Within DFT-HSE06, the B-Li pair (B_Ga–Li_Ga) in GaN (charge -1, spin 1/2, about C1 symmetry, nucleus: Ga with 4 N at 1.92 to 2.02 Å, 2.02 Å from the atom with the most spin) is found to have a quadrupole coupling eQVzz/h of ⁶⁹Ga of 20.3 MHz, a field-gradient asymmetry η of 0.59, a net spin on the atom (in its Voronoi cell) of -0.005 electrons, a net s spin on the atom (in its PAW sphere) of -0.005 electrons, a net p spin on the atom (in its PAW sphere) of -0.011 electrons and a net d spin on the atom (in its PAW sphere) of 0.008 electrons.
gaseous CoH(CO)2 (name: dicarbonylhydridocobalt) was studied in B2GP-PLYP-D3(BJ)//ωB97X-D3(BJ) (remark: not checked against measurements; this method's vertical and adiabatic electronic energies are in an impossible order, so at least one is poor), where its vertical electron affinity equals 0.71 eV.